GGA-PBEsol run on Au1 Pt1 [P4/mmm, no. 123], biaxially strained by +1% in the (110) plane, cell otherwise fixed finished: lowest q = 0 optical phonon frequency ν_opt (minus sign if imaginary) = 97.34 cm⁻¹
PET-OMat-S (machine-learned potential) run on Cs3KAg2Sb2 [Pm] finished: lowest q = 0 optical phonon frequency ν_opt (minus sign if imaginary) = 33.77 cm⁻¹
PET-OMat-S (machine-learned potential) run on Al1 Au3 La1 Si1 [P2/m, no. 10] finished: lowest q = 0 optical phonon frequency ν_opt (minus sign if imaginary) = -27.28 cm⁻¹
PBE+D3(BJ) run on Cr1 O6 Te1 [Pm, no. 6] finished: lowest q = 0 optical phonon frequency ν_opt (minus sign if imaginary) = 65.61 cm⁻¹
rev-vdW-DF2 run on Mo1 Se2 Te2 W1 [P6̄m2, no. 187] finished: lowest q = 0 optical phonon frequency ν_opt (minus sign if imaginary) = 25.38 cm⁻¹
GGA-PBE run on Sc3In2N5 [I4/mmm] finished: lowest q = 0 optical phonon frequency ν_opt (minus sign if imaginary) = 102.8 cm⁻¹
LDA run on Mo1 S2, 2D slab, uniaxially strained by -0.5% along a shortest lattice vector finished: lowest q = 0 optical phonon frequency ν_opt (minus sign if imaginary) = 290.1 cm⁻¹
r2SCAN+rVV10 run on CdCl2-type NiCl₂ [R3̄m, no. 166], under biaxial strain of -2% in the (0001) plane finished: lowest q = 0 optical phonon frequency ν_opt (minus sign if imaginary) = 180.0 cm⁻¹
PBE+D3(BJ) run on Se2 Si1 [Ibam, no. 72] finished: lowest q = 0 optical phonon frequency ν_opt (minus sign if imaginary) = 56.38 cm⁻¹, direction-averaged optical dielectric constant = 5.617, polarization-averaged long-wavelength refractive index = 2.370
GGA-PBE run on Hg1 Mg1 Se4 Zn2 [Pmm2, no. 25], under biaxial strain of +1% in the (001) plane finished: lowest q = 0 optical phonon frequency ν_opt (minus sign if imaginary) = 28.27 cm⁻¹
CHGNet 0.3.0 (machine-learned potential) run on Ca1 Cd1 Co4 O8 [F4̄3m, no. 216] finished: lowest q = 0 optical phonon frequency ν_opt (minus sign if imaginary) = 96.62 cm⁻¹
MACE-MPA-0+D3(BJ) (machine-learned potential) run on Cd3 O10 S3 [P2₁, no. 4] finished: lowest q = 0 optical phonon frequency ν_opt (minus sign if imaginary) = 34.37 cm⁻¹
GGA-PBEsol run on Al1 N3 Sc1 Y1 [P3m1, no. 156], under biaxial strain of +1.5% in the (0001) plane finished: lowest q = 0 optical phonon frequency ν_opt (minus sign if imaginary) = 143.9 cm⁻¹
PET-MAD-S 1.6 (machine-learned potential) run on Se5 Ta1 V1 [I4mm, no. 107] finished: lowest q = 0 optical phonon frequency ν_opt (minus sign if imaginary) = -49.10 cm⁻¹
Stillinger-Weber (force field) run on Hg2Cd3S2Se3 [R3m] finished: lowest q = 0 optical phonon frequency ν_opt (minus sign if imaginary) = 35.35 cm⁻¹
SevenNet-l3i5 (machine-learned potential) run on Hf1 Nb1 O8 Zr2 [Pmm2, no. 25] finished: lowest q = 0 optical phonon frequency ν_opt (minus sign if imaginary) = -48.79 cm⁻¹
PET-OMat-S (machine-learned potential) run on Au3 Bi1 In2 [C2/m, no. 12] finished: lowest q = 0 optical phonon frequency ν_opt (minus sign if imaginary) = 18.99 cm⁻¹
GGA-PBEsol run on Hf3TiS8, sheet, +2% biaxial strain in its plane finished: lowest q = 0 optical phonon frequency ν_opt (minus sign if imaginary) = -69.74 cm⁻¹
BKS (force field) run on alpha-quartz SiO₂, under biaxial strain of -3% in the (0001) plane finished: lowest q = 0 optical phonon frequency ν_opt (minus sign if imaginary) = 184.8 cm⁻¹
PBEsol+D3(BJ) run on As1 In3 Sb2 [I4̄m2, no. 119] finished: lowest q = 0 optical phonon frequency ν_opt (minus sign if imaginary) = 34.28 cm⁻¹
PET-MAD-S 1.6 (machine-learned potential) run on Fe1 Se4 Ta1, 2D slab finished: lowest q = 0 optical phonon frequency ν_opt (minus sign if imaginary) = 63.71 cm⁻¹
GGA-PBE run on wurtzite InN [P63mc], -1.5% uniaxial strain along [0001] finished: lowest q = 0 optical phonon frequency ν_opt (minus sign if imaginary) = 84.16 cm⁻¹
SevenNet-0 (machine-learned potential) run on Nb3VO8 [P2/m] finished: lowest q = 0 optical phonon frequency ν_opt (minus sign if imaginary) = 56.43 cm⁻¹
MACE-MPA-0 (machine-learned potential) run on Cd1 Hg1 Te2 [P4̄m2, no. 115] finished: lowest q = 0 optical phonon frequency ν_opt (minus sign if imaginary) = 27.36 cm⁻¹